Simulation summary

According to PBEsol, RbNbSe3 (Cmc2_1) has a calculated band gap of 0.00 eV. At the PBEsol+DMFT level, Ba2ZrMnO6 (Fm-3m) (remark: not the ground state) shows a calculated band gap of 2.37 eV. According to HSE06+D3(BJ), Sc2Te2S (R-3m) (remark: doubtful: the gap is so narrow that the bands may be crossed or inverted) has a calculated band gap of 0.10 eV. According to r2SCAN, La2W4Pb3SiC2 (I4mm) has a calculated band gap of 0.00 eV.